Computed values

HSE06 hybrid DFT run on 3C-SiC (F-43m), V_C–V_Si center, most stable configuration of each charge state (remark: not checked against measurements) finished: ΔE_f (q = +1, E_F = E_VBM) at a hydrostatic volume change ΔV/V_0 = -1.5% = -3 meV, ΔE_f (q = +1, E_F = E_VBM) at a hydrostatic volume change ΔV/V_0 = +1.5% = -19 meV, change in defect formation energy at -2% biaxial strain in the (001) plane, most favorable orientation, charge state +1, Fermi level at the VBM = -37 meV, change in defect formation energy at +2% biaxial strain in the (001) plane, most favorable orientation, charge state +1, Fermi level at the VBM = 19 meV, strain-induced shift in formation energy for the lowest-energy defect orientation, uniaxial stress along [110], -1% strain, q = +1, E_F = E_VBM = 9 meV, strain-induced shift in formation energy for the lowest-energy defect orientation, uniaxial stress along [110], +1% strain, q = +1, E_F = E_VBM = -4 meV
HSE06 hybrid DFT run on m-HfO2, Br_O defect, most stable configuration of each charge state (remark: the supercell may bias an open shell's anisotropy; not checked against measurements) finished: formation energy relative to the unstrained crystal at -1.5% hydrostatic volume strain, defect charge 0 = 162 meV, formation energy relative to the unstrained crystal at +1.5% hydrostatic volume strain, defect charge 0 = -190 meV, change in defect formation energy at -2% biaxial strain in the (001) plane for charge state 0 = 651 meV, change in defect formation energy at +2% biaxial strain in the (001) plane for charge state 0 = -606 meV, ΔE_f (q = 0) at -1% strain under uniaxial stress along [100] = 48 meV, ΔE_f (q = 0) at +1% strain under uniaxial stress along [100] = -57 meV